Computed values

- an extra La atom in amorphous Zn2SiO4, charge +3, mean over cells' lowest sites: DFT-r2SCAN (remark: a learned potential made the glass) Q_B(La) 2.27 e, total magnetization 0.0 μB
- SiH2Cl2* ⟶ SiH2Cl* + Cl* on a 15.8 nm⁻² Si-precovered, Si-terminated PtSi(011) surface (b < a < c), slab area 1.58 × 10⁻¹⁴ cm² per cell: optB88-vdW//rev-vdW-DF2 (remark: the same calculation in rev-vdW-DF2 missed its lab check on clean surfaces' barriers; the search may have missed a lower arrangement of the layer; it binds differently on the clean surface) E_TS(covered) − E_TS(clean), both relative to the gas phase -0.02 eV
- monoclinic HfO2 (space group P21/c, no. 14), complex of a Ta substitutional on Hf and a C substitutional on O, charge +2, spin 1/2, on the O site with 3 Hf at a mean 2.08 Å, about C1 symmetry, nucleus: C with 1 O at 1.44 Å, 1 Ta at 2.05 Å and 1 Hf at 2.28 Å, part of the defect and with the most spin: r2SCAN on HSE06 geometries integrated spin magnetization in the atom's Voronoi volume 0.677 electrons
- a-InGaZnO4 with OH (reconstructed), recoil ejection of OH from the surface, recoil: 5.342 eV to whole OH, direction: outward normal, O-Zn bonds to surface: 2, depth of group's O below highest atom: 0.61 Å, cell: 1.16 nm², temperature: 0 K, one trajectory: r2SCAN molecular dynamics (remark: a learned potential made the glass) F_restoring on OH at t = 7.12 fs 2.85 eV/Å, F_restoring on OH at t = 15.27 fs 2.65 eV/Å, F_restoring on OH at t = 24.27 fs 2.02 eV/Å, F_restoring on OH at t = 37.77 fs 0.93 eV/Å, F_restoring on OH at t = 52.77 fs 0.51 eV/Å, F_restoring on OH at t = 72.27 fs 0.28 eV/Å
- zincblende GaAs, complex of an O substitutional on As and As on the Ga site, charge 0, spin 1/2, about C3v symmetry, nucleus: Ga with 4 As at 2.45 to 2.46 Å, 11.96 Å from the atom with the most spin, mean of 3 alike: DFT-HSE06 (remark: this charge is never the stable one; the cell is far too small for this state; rough, as it's sensitive to the k-mesh; the isotropic part lacks core polarization) ⁶⁹Ga isotropic hyperfine coupling 56.9 MHz, dipolar hyperfine coupling T(⁶⁹Ga) (A∥ = A_iso + 2T) 0.54 MHz
- HCOOH* + Br* → HCOO* + HBr* on Mo(111): optB88-vdW//rev-vdW-DF2 (remark: not checked against measurements) surface reaction energy ΔE, each adsorbate in its own cell 1.41 eV
- zincblende GaP (space group F-43m, no. 216), complex of a vacant P site and a Mg substitutional on Ga, charge -3, spin 1/2, about Cs symmetry, nucleus: Ga with 3 P at 2.42 to 2.51 Å and 1 Mg at 2.95 Å, with the most spin, mean of 2 alike: DD-PBE0 on HSE06 geometries (remark: the isotropic part lacks core polarization) ⁶⁹Ga isotropic hyperfine coupling 1777 MHz, dipolar hyperfine coupling T(⁶⁹Ga) (A∥ = A_iso + 2T) 28.3 MHz
- amorphous Ga-Zn-O with Ga:Zn = 1:1, O atom (bonded to 1 Ga and 2 Zn; 3.90 Å from the defect) at interstitial H (charge +1; as a hydroxyl; nearest metals Ga at 2.4 Å, Ga at 2.4 Å, Zn at 2.5 Å, Zn at 2.6 Å and Zn at 2.9 Å): DFT-r2SCAN (remark: such values missed their lab check; a learned potential made the glass; the sign means little, as η is near 1) ¹⁷O quadrupolar coupling constant C_Q 4.50 MHz, quadrupole asymmetry parameter η 0.94
- substitutional N on an O site with added H near the amorphous SiO2/amorphous InGaZnO4 interface, at a depth of 1.3 Å in amorphous InGaZnO4 from interface 1: DFT-HSE06 (remark: one site in one model; not checked against measurements) binding energy (positive if bound) relative to interstitial H 6.0 Å into the amorphous InGaZnO4, Fermi level at the CBM of amorphous InGaZnO4 1.32 eV
- amorphous SiO2 with 4.1 OH per nm², band of the antisymmetric Si-O stretch of O bonded to two Si (mixed with the O-C stretch of CH3 bonded to O; one mode per cell) at the reacting site after the step O-H* + SiPh(OMe)3 → O-SiPh(OMe)2* + MeOH, 1.5 nm² cell: DFT-PBEsol (remark: not checked against measurements; one small patch, and a learned potential made the glass; the product may have lower forms) per-cell infrared absorption intensity for light polarized normal to the surface 280 km/mol
- gaseous Zr(MeCp)(OMe), name: methoxo(methylcyclopentadienyl)zirconium: CCSD(T)//ωB97X-D3(BJ) (remark: not checked against measurements) vertical IE 5.73 eV, ionization energy (adiabatic) 5.68 eV, EA (vertical) 0.19 eV
- bare Co(0001), reaction CCTBA → CO* + C11H10Co2O5* (dissociative adsorption), 0.84 nm² cell: r2SCAN+rVV10 (remark: crowded by its periodic images) transition-state interatomic distance of the Co–C bond broken in the reaction 2.35 Å, lower bound on the imaginary mode frequency at the first-order saddle point 154 cm-1
- Pca2₁ HfO2 with Ca on 6.25% and Ta on 12.5% of the cation sites, unstressed, disorder represented by a single Hf26Ta4Ca2O64 quasirandom cell: DFT-r2SCAN (remark: not checked against measurements; the atoms moved further after the cell was relaxed, which leaves some stress) a-axis lattice parameter 5.252 Å, b lattice parameter 5.026 Å, c-axis length 5.076 Å
- amorphous In-Ga oxide (In:Ga = 1:1), O atom (bonded to 2 In and 1 Ga; 2.54 Å from the defect) at interstitial H (charge -1; as H on metal; nearest metals In at 1.8 Å, In at 2.1 Å, Ga at 2.7 Å, In at 3.2 Å and Ga at 3.4 Å): LAK on r2SCAN geometries (remark: such values missed their lab check; a learned potential made the glass; usually not the lowest form at this charge; includes a lasting rearrangement of the glass) ¹⁷O quadrupolar coupling constant C_Q 4.42 MHz
- tetragonal BaTiO3 (space group P4mm, no. 99), Cd substitutional on Ba: DFT-r2SCAN (remark: the perfect host is probably unstable at 0 K) QTAIM charge of the Cd atom with the defect in the +2 charge state 1.38 e, QTAIM charge of the Cd atom with the defect in the 0 charge state 1.36 e
- a shorted capacitor of polar (Pca21) Hf0.5Zr0.5O2 (111) between Pt(111) electrodes, 6 cation planes thick, ordered alloy, fcc Pt strained to fit the film, abrupt single-domain model, polarization counted from cubic fluorite, with 1 O removed for each outermost cation at its top interface, polarized toward the top interface, planes counted from the interface that the polarization points away from: r2SCAN+rVV10 (remark: not checked against measurements; an electrode reconstructed; the film became polar in the plane at an interface) mean Bader charge per cation in cation plane 1 2.62 e, mean Bader charge per cation in cation plane 2 2.67 e, mean Bader charge per cation in cation plane 3 2.67 e, mean Bader charge per cation in cation plane 4 2.67 e, mean Bader charge per cation in cation plane 5 2.67 e, mean Bader charge per cation in cation plane 6 2.24 e
- aqueous species Ti(C2H3O2)2(OH)3⁻, octahedral, singlet, ligand bound by 3 carboxyl O; ligand, in any protonation state: acetate: B3LYP-D4/C-PCM with 12 explicit outer waters average Ti–O bond distance for coordinated carboxy groups 2.191 Å, mean Ti–OH bond distance 1.828 Å, number of H-bonds donated by the solute to the outer waters 2, number of hydrogen bonds accepted from outer-sphere water molecules 8
- H12Si108 model of a-Si:H with 10% H, reaction Si-H + NH3 → Si-NH2 + H2 of one molecule with one Si-H bond, cleaving one typical 1.5 Å bond, attacked Si center with r_Si–H = 1.50 Å and r_Si–Si = 2.30/2.32/2.32 Å, leaving H coordinated by 1 Si: PBE0-D3(BJ) on r2SCAN+rVV10 geometries (remark: a learned potential made the glass; the highest of 2 saddles) calculated zone-center band gap of the transition-state supercell 1.79 eV
- adsorbed SiF4 on Si(110):H with every surface Si site bearing one H, not dissociated, surface concentration 0.80E14 cm-2: r2SCAN+rVV10 surface deformation energy 0.00 eV, adsorbate distortion energy 0.00 eV, interaction energy of the deformed adsorbate and surface -0.19 eV, nonlocal dispersion contribution to the adsorption energy -0.13 eV, change in zero-point vibrational energy on adsorption 0.01 eV, harmonic wavenumber of the highest-frequency adsorbate mode 1022 cm-1
- diffusion of the pair of substitutional Al and a vacancy on Ta sites along the (0001) twin boundary in WC-type TaN: RPBE (remark: not checked against measurements; not relaxed in its magnetic state) energy of the defect at the boundary minus that of the same defect in bulk TaN -1.33 eV
- Pca2₁ Hf0.5Zr0.5O2 with Ba on 6.25% and W on 6.25% of the cation sites, unstressed, disorder represented by a single Hf14Zr14Ba2W2O64 quasirandom cell: DFT-PBEsol (remark: not checked against measurements) a-axis lattice parameter 5.275 Å, b lattice parameter 5.092 Å, c-axis length 5.113 Å
- the reaction H2O* → OH* + H* on Ru(0001) precovered with 2.0 CH2CHCHCH2 per nm², 1.02 nm² cell: optB88-vdW//rev-vdW-DF2 (remark: not checked against measurements) surface reaction energy ΔE, each adsorbate in its own cell -0.51 eV
- Ni-Al compound Ni2Al3 (space group P-3m1, no. 164), Bi diffusion via vacancies, Bi substituting for Ni together with an Ni vacancy as the initial state, whose lowest-energy solute-vacancy complex places Bi on an Al site: optB86b-vdW on r2SCAN geometries (remark: not checked against measurements; an upper bound; activation energies built on it missed their lab check) in-plane migration barrier, (001) plane 3.01 eV, upper bound on the migration barrier for three-dimensional diffusion 3.48 eV, highest saddle-point energy for solute jumps, relative to the most stable solute–vacancy pair 2.81 eV
- Rh2Si (space group Pnma), Co2Si-type structure, axes b < a < c, in tension along [010], other stresses relaxed: DFT-PBEsol (remark: the same calculation in r2SCAN missed its lab check; in r2SCAN an instability sets in before the peak) ideal tensile strength (first maximum of the true stress) 21.6 GPa
- gas-phase reaction Hf(MeCp)2(CH3)2 + Si(O)(OSiH3)2 → Hf(OSi(OSiH3)2(cyclo[C(CH3)CHCHCHCH]))(MeCp)(CH3)2, second reactant: a molecular model of a silanone, which is an Si=O; surface modeled: silica: ωB97X-D3(BJ) partial charge on the product's hafnium atom (Hirshfeld scheme) 0.67 e, Hirshfeld charge q(Si) at the product's reaction site 0.54 e
- amorphous oxide with a metal composition of In:Ga:Zn = 4:2:3, O atom (bonded to 2 Ga and 1 Zn; 2.67 Å from the defect) at an O vacancy with one H 2.8 Å away (charge -1; as H on metal; the missing O was bonded to 3 In; the metals nearest to the vacant site are In at 1.9 Å, In at 2.0 Å, In at 2.5 Å, In at 3.1 Å and In at 3.2 Å): HSE06 on r2SCAN geometries (remark: such values missed their lab check; a learned potential made the glass; metals trap two of the electrons, and in HSE06 such forms are almost never as stable as charge +1) ¹⁷O quadrupolar coupling constant C_Q 5.75 MHz
- amorphous oxide with a metal composition of In:Ga:Zn = 1:4:1, O atom (neighbours Ga at 1.89 Å (which has 5 O), Zn at 1.96 Å (4 O), In at 2.07 Å (5 O)), melt-quench model no. 3, without defects, 1 eV smearing, energy calibration from the experimental ZnO peak position: LAK with a full core hole on r2SCAN geometries (remark: not checked against measurements; a learned potential made the glass) O K-edge absorption cross section at the 1st of 3 peaks 1.06 Mb, σ_peak (O K-edge, 2nd of 3 peaks) 0.59 Mb, O K-edge XANES intensity at the top of peak 3 of 3 (as a cross section) 0.57 Mb
- short-circuited W(110)/wurtzite Al0.67Sc0.33N(0001)/W(110) capacitor, 8 cation planes thick, ordered alloy with zigzag chains of the rarer cation, bcc W strained to fit the film, abrupt single-domain model, with 1 N added for each outermost cation at its top interface, polarized toward the top interface: LDA on r2SCAN+rVV10 geometries (remark: not checked against measurements) ΔΦ_Bn (top interface, vs. stoichiometric interface) 0.42 eV
- amorphous Ga-Zn-O with Ga:Zn = 2:1, O atom (neighbours Ga at 1.90 Å (which has 4 O), Ga at 1.94 Å (4 O), Zn at 2.00 Å (4 O); 1.95 Å from the defect) at an O vacancy (charge +2; the missing O was bonded to 2 Ga and 1 Zn; nearest metals Zn at 1.8 Å, Ga at 2.1 Å, Ga at 2.6 Å, Zn at 3.0 Å and Ga at 3.3 Å): HSE06 ΔSCF on r2SCAN geometries (remark: not checked against measurements; a learned potential made the glass; without the cell's charged background, about 0.2 eV higher per unit of positive charge) O 1s binding energy relative to the average for oxygen in the defect-free film 0.87 eV
- O vacancy with added 2 H near the interface of SiO2 on Si0.5Ge0.5(001) strained to Si, in the Si0.5Ge0.5, 0.3 Å away from interface 1: DFT-HSE06 (remark: one site in one model) total spin magnetisation in charge state +1 1 μB, Hirshfeld spin on the main spin-bearing atom, Si, q = +1 0.45 μB
- anatase TiO2, N substitutional on O, net magnetization 1 μB (q = +2), 0 μB (q = +1), metastable geometry for q = +2: DFT-r2SCAN (remark: one charge is never the lowest (negative U); such energies were too low in their lab check) vertical defect-to-conduction-band transition energy, initial charge +1 2.06 eV
- Hf(NH)Cl2(ads) → HfCl2(ads) + NH(ads) on mixed-terminated (Hf/N) HfN(100): harmonic transition-state theory on optB88-vdW//rev-vdW-DF2 (remark: the same calculation in rev-vdW-DF2 missed its lab check on barriers) log10 k_fwd (s⁻¹) at 200 °C -7.3, log10 k_fwd (s⁻¹) at 300 °C -3.7, log10 k_fwd (s⁻¹) at 400 °C -1.2, log10 of the reverse rate constant in s⁻¹ at 300 °C, per site at unit coverages 7.5